First-principles data

r2SCAN+rVV10 gives Tb2GeTe (R-3m) (remark: 4f moments left out) a net magnetic moment μ of 0.0 μB per atom.